* Nb (Cccm): OFR2 density of states within about 0.2 eV of the Fermi level 1.065 states/eV per atom
* Y4SnN5 (I4/m): DFT (PBEsol) density of states within about 0.2 eV of the Fermi level 0.255 states/eV per atom
* WCu7 (Fm-3m), using the WRh7 cell parameters: DFT (PBEsol) (remark: doubtful) density of states within about 0.2 eV of the Fermi level 1.147 states/eV per atom, largest spin moment on one atom 0.000 μB
* Ni2Au2In3Sn (Pmm2): DFT (PBEsol) density of states within about 0.2 eV of the Fermi level 0.422 states/eV per atom
* Ga2AlBP3Sb (P3m1): PBEsol+D3(BJ) density of states within about 0.2 eV of the Fermi level 0.141 states/eV per atom
* Ir8FeCo (Cmmm): DFT (PBEsol) density of states within about 0.2 eV of the Fermi level 1.017 states/eV per atom, spin polarisation near the Fermi level 2.96 %, largest spin moment on one atom 2.248 μB
* η-AuSn4 (Ccce), ε_biax = +2% in the (001) plane, all other strains zero: DFT (PBEsol) density of states within about 0.2 eV of the Fermi level 0.474 states/eV per atom, energy relative to the unstrained cell 8.290 meV/atom, mean in-plane stress, positive in tension 2.507 GPa
* γ-MoC (P-6m2), biaxial ε_∥ = +0.75%, (0001) plane: r2SCAN meta-GGA density of states within about 0.2 eV of the Fermi level 0.201 states/eV per atom, mean Fermi velocity 5.791 10⁵ m/s, energy relative to the unstrained cell 2.832 meV/atom, mean in-plane stress, positive in tension 5.738 GPa
* Ga4BN4As (R3m), at 1 GPa: DFT-LDA density of states within about 0.2 eV of the Fermi level 0.123 states/eV per atom
* HfNbPtS6 (P3m1): vdW-DF3-opt2 density of states within about 0.2 eV of the Fermi level 0.292 states/eV per atom
* MnNiSeS3 (Cm): r2SCAN+rVV10 density of states within about 0.2 eV of the Fermi level 0.348 states/eV per atom, spin polarisation near the Fermi level -39.70 %, largest spin moment on one atom 2.982 μB
* NbWPtCu (Pmm2), at 4 GPa: r2SCAN+D3(BJ)-ATM density of states within about 0.2 eV of the Fermi level 0.633 states/eV per atom, mean Fermi velocity 4.184 10⁵ m/s